Calculated properties

With r2SCAN meta-GGA, we obtain for an N dangling bond (backed by two Si) near the interface of Si2N2O on Si(001) (4.7 Å into the amorphous Si2N2O from interface 2, total charge 0, reaction: N-H + H′2 → N-H′ + HH′) (remark: one path at one site in one model; not checked against measurements) an E(initial) w.r.t. isolated passivated site (q = 0) + gas-phase H₂ of 0.80 eV, a TS energy vs. isolated neutral passivated site + H₂(g) of 3.52 eV and a product-state energy referenced to the isolated neutral passivated defect and gaseous H₂ of 0.80 eV.